Calculated properties

formula, symmetry, case, theory, result
AgBS2, "P21, #4", -, DFT (LDA), calculated band gap 1.2 eV
aluminum vanadium oxide (Al2V2O7), "C2/c, #15", -, r2SCAN50, calculated gap between filled and empty levels 6.800 eV; largest spin moment on one atom 0.838 μB
scandium germanide (Sc2Ge), "P4/nmm, #129", "tin incorporated on the germanium sublattice, 1 in 8", WC, density of states within about 0.4 eV of the Fermi level 0.944 states/eV per atom
MgB2, -, "(10-11) film, about 11 Å thick, with Au for the outermost Mg", DFT-r2SCAN, density of states within about 0.2 eV of the Fermi level 0.148 states/eV per atom
cadmium tin oxide (CdSnO2), "P21/m, #11", "(100) slab, 11.9 Å film", DFT-HSE06, calculated smallest direct gap 1.984 eV
Mo-Ag compound Mo5Ag, "C2/m, #12", -, EAM (force field), volume 16 Å³ per atom
InB4Sb5, "Cm, #8", "neutral antimony vacancy (next to 2 B), 30-atom cell", DFT-r2SCAN, density of states within about 0.4 eV of the Fermi level 0.132 states/eV per atom
titanium molybdenum carbide (TiMoC2), "R-3m, #166", "(10-10) slab, 5.3 Å film", DFT-PBEsol, surface energy 3.5 J/m²
strontium copper manganese germanide (SrCuMnGe2), "I-4m2, #119", "(100) slab, 8.4 Å film", DFT-PBEsol, density of states within about 0.2 eV of the Fermi level 0.613 states/eV per atom; spin polarisation near the Fermi level 1.68 %; largest spin moment on one atom 3.414 μB
CdCN2, "R-3m, #166", "strontium incorporated on the cadmium sublattice, 1 in 13", DFT-PBEsol, calculated widest gap near the Fermi level 2.396 eV; calculated gap between filled and empty levels 2.396 eV
barium magnesium yttrium selenide (Ba3MgY3Se8), "R-3m, #166", -, DFT-HSE06, density of states within about 0.4 eV of the Fermi level 0.203 states/eV per atom
Al3Ga5P4As4, P-1, -, DFT (LDA), calculated band gap 0.0 eV